DFT results

* Zr5TaRu8Ga2 in P2/m: PET-MAD-S 1.6 (machine-learned potential) elastic Debye temperature 397.4 K
* Ni7Li5 in Pmm2: MACE-MPA-0 (machine-learned potential) elastic Debye temperature 377.4 K
* Zn2GaPN4 in Pmn21: PET-OMAD-S+D3(BJ) (machine-learned potential) elastic Debye temperature 631.1 K
* CsKLi2Cd2O4 in Cm: hybrid DFT (HSE06) elastic Debye temperature 251.7 K